First-principles data

PBEsol gives orthorhombic InGaO3 [Pnma] an electron effective mass m* of 0.17 mₑ.
PBE gives trigonal NbPb2CGe2 [P3m1] a formation energy per atom of 0.67 eV per atom.
PBEsol gives monoclinic Pd2Au3Cu2Si3 [P2/m] (+1.6% uniaxial strain along [010]) an E_strain of 0.799 meV/atom and an axial stress under uniaxial loading (tensile positive) of 1.002 GPa.
PW91 predicts that GdAgAl3 [I4mm] has a magnetization M of 1.41 μB per atom.
PBE predicts that Hf3Si3N8 [R3] (+2.25% uniaxial strain along [0001], other dimensions held) has a computed bandgap energy of 2.72 eV.
LDA predicts that cubic MoOs2Al [Fm-3m] (on the lattice of MoFe2Al) has a near-Fermi-level density of states (DOS, window half-width ≈ 0.2 eV) of 0.419 states/eV per atom and an average v_F of 4.713 10⁵ m/s.
PBEsol gives Mg2ZnO3 [P-3m1] (+1% biaxial strain in the (0001) plane) (remark: doubtful) a hole eff. mass (directional harmonic avg.) of 1.994 mₑ.
MACE-MPA-0 (machine-learned potential) predicts that tetragonal SrCuO2 [P4/mmm] (on the lattice of CaCuO2) has a bulk modulus B of 194 GPa.
HSE06 gives WTi2VO8 [Pm] a largest on-site spin moment of 1.423 Bohr magnetons.
PBEsol gives tetragonal LiIn3Ga3Bi [P4mm] an atomic volume of 22.0 Å^3/atom.
PBEsol gives MgY2Ge2 [P4/mbm] a length of lattice vector a of 7.201 Å, a c-axis length of 4.189 Å, a mass per unit volume of 5.311 g cm⁻³, a mean nearest-neighbor separation of 2.742 Å, a shortest Mg–neighbor distance in the first coordination shell of 2.855 Å and a first-shell Mg bond distance (max.) of 2.855 Å.
vdW-DF-C09 gives Li2CrF6 [P42/mnm] (+1% uniaxial strain along [001]) a computed bandgap energy of 0.00 eV.
PET-MAD-S 1.6 (machine-learned potential) predicts that tetragonal WReO6 [P4/mmm] (-3% biaxial strain in the (110) plane) has an E_strain of 34.91 meV/atom and an average in-plane normal stress (+ tensile, − compressive) of -14.77 GPa.
MACE-MPA-0 (machine-learned potential) gives triclinic YScNb2O8 [P1] (-1% uniaxial strain along [010]) an atomic volume of 11.9 Å^3/atom.
WC gives rhombohedral LiPrTl2 [R-3m] (remark: doubtful) a near-Fermi-level density of states (DOS, window half-width ≈ 0.4 eV) of 1.744 states/eV per atom.
LDA gives monoclinic ZrTa7C8 [P2/m] a near-Fermi-level density of states (DOS, window half-width ≈ 0.4 eV) of 0.319 states/eV per atom.
PBEsol gives rhombohedral ordered Cd0.5Zn0.5Se [R3m] (on the lattice of CdZnS2) a frequency of the lowest Γ-point optical mode (negative values denote imaginary frequencies) of 13.20 1/cm.
HSE06@PBE predicts that rhombohedral ordered ZnSn0.5Si0.5O3 [R3] (-1.2% biaxial strain in the (0001) plane) has a computed minimum direct energy gap of 4.502 eV.
WC predicts that ZrSn3S8 [R-3m] (-0.8% uniaxial strain along [0001]) has a hole eff. mass (directional harmonic avg.) of 0.981 mₑ.
r2SCAN predicts that CsCl-type RhAl has an atomic volume of 13.2 Å^3/atom.
PBE predicts that trigonal Ti2HfCN2 [P3m1] has a near-Fermi-level density of states (DOS, window half-width ≈ 0.2 eV) of 0.356 states/eV per atom.
PBE predicts that tetragonal HfO2 (at 20 GPa) (remark: without LO-TO splitting) has a highest phonon wavenumber at q = 0 (without LO–TO splitting) of 724 1/cm. As measured, HfO2 (monoclinic, P21/c) at ambient pressure has a highest zone-centre phonon of 774 cm⁻¹ (highest Raman-active mode, Raman spectroscopy).
LDA (VWN) predicts that cubic BiSi3 [Im-3m] (+2% biaxial strain in the (001) plane) (remark: doubtful) has an average v_F of 8.776 10⁵ m/s.
MACE-MPA-0 (machine-learned potential) gives cubic K2MgZrO4 [F-43m] a formation energy per atom of -2.43 eV per atom.
SevenNet-0 (machine-learned potential) gives YMnSi [P4/nmm] a formation energy per atom of -0.61 eV per atom.
SevenNet-0 (machine-learned potential) gives orthorhombic Nb3VO8 [Cmmm] (remark: not the ground state) an atomic volume of 12.1 Å^3/atom.
MACE-MPA-0 (machine-learned potential) gives orthorhombic TiGeSi [F222] (+0.5% biaxial strain in the (001) plane) an E_strain of 0.663 meV/atom and an average in-plane normal stress (+ tensile, − compressive) of 1.401 GPa.
PBE+U predicts that cubic Gd12Co6Pb [Im-3] has an atomic volume of 25.1 Å^3/atom.
MACE-MPA-0 (machine-learned potential) predicts that CaAlGe [P-6m2] has a frequency of the lowest Γ-point optical mode (negative values denote imaginary frequencies) of -69.45 1/cm.
HSE06@PBE predicts that antifluorite Ca2Ge has a computed minimum direct energy gap of 1.141 eV.
PBE gives cubic ordered Sr0.5Ba0.5NbO3 [Fm-3m] a mass per unit volume of 6.145 g cm⁻³, a mean nearest-neighbor separation of 2.215 Å, a length of lattice vector a of 8.182 Å and an average Nb-site bond length (6 nearest neighbors) of 2.046 Å.
LDA gives rock-salt InN a shear modulus (VRH average) of 109.9 GPa, an aggregate Young's modulus Y (VRH) of 276.2 GPa, an elastic tensor component C11 of 306.6 GPa, an elastic tensor component C12 of 130.9 GPa and an elastic tensor component C44 of 127.6 GPa.